Calculated properties

Compound	Space group	Case	Method	Remark	Result
Se₃TaTeW	P3m1	-	HISS	-	calculated bandgap energy 0.00 eV
BW	P2₁/m	-	r2SCAN+rVV10	-	electronic density of states near the Fermi level (within about 0.4 eV) 0.362 states/eV per atom
O₈SbScV₂	P2	-	PET-MAD-S 1.6 (machine-learned potential)	-	lowest optical-branch frequency at the BZ center (negative for an imaginary mode) 23.54 1/cm
As₂Cs₂Ga₂O	C2/m	-	PBEsol	-	effective mass of electrons 0.27 m_0
Br₄Cu₂KLi	I222	-1% [010] uniaxial strain	r2SCAN	-	energy difference ΔE with respect to the unstrained lattice 0.130 meV per atom; stress along the uniaxial loading direction (positive for tension) -0.151 GPa
CdPd₇	Fm3̄m	-	GFN1-xTB (tight binding)	-	bulk modulus K 124 GPa
NiCu3	Pmmm	-	EAM (force field)	-	V/N 11.6 Å^3/atom
CCrFe₂Sn	P4/mmm	-	PBEsol	-	total magnetic moment per atom 0.58 μ_B/atom
As₂Au₃KNa₂	R3̄m	-	N12-SX	-	directionally averaged hole effective mass (harmonic mean) 0.190 m_0
Rb₂SSb₂SeTe₂	P1	-	AM05	-	calculated minimum direct energy gap 1.263 eV
BaCaTe₃Zn	Cmcm	under +2.25% shear between [001] and [100]	PBEsol	-	lowest optical-branch frequency at the BZ center (negative for an imaginary mode) 25.57 1/cm; average electronic part of the relative permittivity 7.662; direction-averaged n(0) 2.768
Si₂Ta	Fddd	under +6.75% shear between [100] and [001]	SevenNet-0 (machine-learned potential)	without LO-TO splitting	highest Γ-point phonon frequency 340 1/cm